Calculated properties

## a free-standing (010) film of 7 cation layers cut from polar orthorhombic (Pca21) Hf0.5Zr0.5O2, polar axis c, Hf and Zr in alternate planes, bare
one-shot HSE06 on r²SCAN+rVV10 orbitals and geometries results
remark: not checked against measurements; the k-mesh can miss a band edge
ionisation energy (face with the higher vacuum level): 8.16 eV
ionisation energy (face with the lower vacuum level): 8.09 eV
electron affinity (face with the higher vacuum level): 3.04 eV
electron affinity (face with the lower vacuum level): 2.97 eV
computed band gap (counting any surface states): 5.12 eV

## isolated slab with 8 metal-atom layers built from bulk P42/nmc HfO2 in the (112) orientation, indexed using lattice constants 3.6 × 3.6 × 5.2 Å, uncoated, variable-cell relaxation in plane, as-cut area basis
one-shot HSE06 on r²SCAN+rVV10 orbitals and geometries results
remark: not checked against measurements; the film left that phase as it relaxed, and what it became depends on the search; the k-mesh can miss a band edge
ionisation energy (mean of both faces): 7.76 eV
electron affinity (mean of both faces): 2.20 eV
computed band gap (counting any surface states): 5.56 eV

## freestanding (111)-oriented film of cubic ZrO2 (P-43m, 4 cation layers thick), clean surface, symmetry-constrained
HSE06 on r²SCAN+rVV10 geometries results
remark: this method missed its lab check; keeps its phase only while its symmetry is held; the k-mesh can miss a band edge
ionisation energy (from the bulk band edge, face with the higher vacuum level): 8.33 eV
ionisation energy (from the bulk band edge, face with the lower vacuum level): 8.27 eV

## unsupported ultrathin film of alpha-phase Al2O3 (corundum, R-3c) consisting of 5 cation layers parallel to (01-12), orientation given in the axes of a 4.8 × 4.8 × 13.0 Å cell, both faces clean
r²SCAN+rVV10 results
remark: the same calculation in HSE06 missed its lab check; the k-mesh can miss a band edge
ionisation energy (from the bulk band edge, face with the higher vacuum level): 9.10 eV
ionisation energy (from the bulk band edge, face with the lower vacuum level): 7.23 eV

## freestanding rutile-type SnO2 (P42/mnm) nanosheet with (110) faces and a thickness of 4 cation layers, 2×1 in-plane cell, uptake of 2 HCl per face per 43 Å²
r²SCAN+rVV10 results
remark: not checked against measurements; sensitive to the arrangement of H; the k-mesh can miss a band edge
ionisation energy (mean of both faces): 7.17 eV
electron affinity (mean of both faces): 6.02 eV
computed band gap (counting any surface states): 1.16 eV

## a free-standing (01-11) film of 4 cation layers cut from hexagonal (P-3m1) La2O3, indexed on a 3.9 × 3.9 × 6.1 Å cell, bare
r²SCAN+rVV10 results
remark: not checked against measurements; the k-mesh can miss a band edge
ionisation energy (mean of both faces): 5.05 eV
electron affinity (mean of both faces): 1.21 eV
computed band gap (counting any surface states): 3.84 eV

## a free-standing (001) film of 6 cation layers cut from anatase (I41/amd) TiO2, 2×2 cell, with 1 × (O replaced by 2 Cl) on each face per 57 Å² cell
one-shot HSE06 on r²SCAN+rVV10 orbitals and geometries results
remark: this method missed its lab check; the k-mesh can miss a band edge
ionisation energy (from the bulk band edge, mean of both faces): 9.24 eV

## (0001) slab in vacuum with 10 cation layers cleaved from bulk wurtzite GaN (space group P6_3mc), 2×2 surface unit cell (35 Å²) with 3 each of OH⁻ and H⁺ adsorbed on the positive and negative sides, respectively
one-shot HSE06 on r²SCAN+rVV10 orbitals and geometries results
remark: this method missed its lab check; sensitive to the arrangement of H; the k-mesh can miss a band edge
ionisation energy (from the bulk band edge, polarization's positive face): 7.72 eV
ionisation energy (from the bulk band edge, polarization's negative face): 4.64 eV

## unsupported ultrathin film of alpha-phase Ga2O3 (corundum, R-3c) consisting of 2 cation layers parallel to (11-20), orientation given in the axes of a 5.0 × 5.0 × 13.4 Å cell, both faces clean
HSE06 on r²SCAN+rVV10 geometries results
remark: not checked against measurements; it may have no barrier to the lower form; only metastable; the k-mesh can miss a band edge
ionisation energy (mean of both faces): 7.97 eV
electron affinity (mean of both faces): 4.79 eV
computed band gap (counting any surface states): 3.18 eV